First-principles data

amorphous SiO<sub>2</sub> bearing 2.1 trimethylsiloxy (OSiMe3) groups and 2.1 OH per nm², surface C atom (bonded to 3 H, and to C of the adsorbate; 1.7 Å above the adsorbate-free surface's top heavy atom) beside reacted butanal (turned into C5H11O (with CH3 from the slab, on Si)), adsorbate coverage of 0.69 per nm² / r²SCAN+rVV10 (remark: one small patch, and a learned potential made the glass; the surface is metastable, as it has a lower form; other products may be lower) / bond length C-H 1.09 Å / bond length C-C (to the adsorbate) 1.52 Å
hydroxylated anatase TiO<sub>2</sub>(001) surface (4.7 terminal OH/nm²), C atom (in C7H18NSi, which has no bond to the surface; bonded to 2 H, N and C; one of 2 alike) of reacted trimethyl(pyrrolidino)silane (turned into C7H18NSi (with H from the slab, with no bond to the surface)), adsorbate coverage of 0.78 per nm² / r²SCAN+rVV10 (remark: the real surface's full reconstruction is left out; other products may be lower) / bond length C-H 1.09 Å / bond length C-N 1.51 Å / bond length C-C 1.52 Å / height above the adsorbate-free surface's top heavy atom 2.3 Å
pristine am-Al<sub>2</sub>O<sub>3</sub> surface, C atom (bonded to 3 H and C; one of 2 alike) of intact adsorbed acetylacetone (enol), adsorbate coverage of 0.90 per nm² / r²SCAN+rVV10 (remark: one small patch, and a learned potential made the glass; at best metastable, as a reacted form is lower) / bond length C-H 1.09 Å / bond length C-C 1.49 Å / height above the adsorbate-free surface's top heavy atom 3.7 Å
adsorbate-free Si(111) (2×2) surface with adatoms and rest atoms, C atom (in C2H4O2; bonded to 3 H and C) of reacted acetic acid (inserted into a surface Si-Si bond), adsorbate coverage of 0.65 per nm² / r²SCAN+rVV10 (remark: the real surface's full reconstruction is left out; other products may be lower) / bond length C-H 1.09 Å / bond length C-C 1.51 Å / height above the adsorbate-free surface's top heavy atom 1.6 Å
bare monoclinic ZrO2(-111), C atom (in C3H7O; bonded to 3 H and C; one of 2 alike) of reacted Ti(OiPr)4 (split into C9H21O3Ti (on O and Zr) and C3H7O (on Zr)), coverage 0.56 per nm² / r²SCAN+rVV10 (remark: other products may be lower) / bond length C-H 1.09 Å / bond length C-C 1.52 Å / height above the adsorbate-free surface's top heavy atom 2.6 Å
hydroxylated hexagonal La2O3(0001), with 10.0 OH per nm², C atom (in C7H11HfN; bonded to H, 2 C and Hf; one of 5 alike) of the adsorbed product of the step O-H* + O-Hf(C5H5)(NMe2)2* → (O)2Hf(C5H5)(NMe2)* + HNMe2 (earlier: HfCp(NMe2)3 binds at O-H and loses NMe2 as HNMe2), coverage 0.83 per nm² / r²SCAN+rVV10 (remark: one of several forms of this termination; the surface is metastable, as it has a lower form; the product may have lower forms) / bond length C-H 1.08 Å / bond length C-C 1.41 Å / bond length C-Hf 2.61 Å / height above the adsorbate-free surface's top heavy atom 3.7 Å
HfO<sub>2</sub>(001) (monoclinic, clean surface), C atom (bonded to 3 H and N; one of 2 alike) of intact adsorbed SiMe3(NMe2), adsorbate coverage of 0.95 per nm² / r²SCAN+rVV10 (remark: the surface is metastable, as it has a lower form; a bond of the surface opens) / bond length C-H 1.09 Å / bond length C-N 1.49 Å / height above the adsorbate-free surface's top heavy atom 2.3 Å
clean Mo(110) surface, C atom (bonded to H and 2 C, and to Mo of the surface; C-C 1.46 to 1.47 Å, C-surface Mo 2.45 Å) of intact adsorbed (benzene)(1,3-cyclohexadiene)ruthenium, adsorbate coverage of 0.89 per nm² / r²SCAN+rVV10 (remark: partly dissociated, with a bond stretched by over 18%) / bond length C-H 1.09 Å / height above the adsorbate-free surface's top heavy atom 2.1 Å